Computed values

With r2SCAN, we obtain for Co2PtPdSi2 (P4mm) (+2.25% uniaxial strain along [110], other dimensions held) a lowest optical phonon frequency at Γ (imaginary shown as negative) of 80.64 cm^-1.